Simulation summary

A substitutional Mg impurity at the Sc site in rubidium terbium scandium telluride Rb2TbScTe4 (space group P2/m, monoclinic) (in the growth environment that most promotes this defect) was studied in r²SCAN+rVV10 with HSE06 band edges (remark: further charges may be stable), where its E_f(q = 0, EF = E_VBM) equals 0.95 eV and its E_f(q = -1, EF = E_VBM) equals 1.01 eV.